Computed values

crystal  system  theory  widening of the opening (mean in-plane move of the nearest atoms away from the guest) [Å]
one molecule of HCl on a suspended single-layer h-BN nanosheet with a V6 pore (one hexagon removed) whose 6 edge atoms are each decorated with one H  translocation transition state  r2SCAN+rVV10  0.22